compound	space group	theory	theoretical band gap [eV]
In6GaP4As3	R3m, no. 160	r²SCAN+rVV10	0.48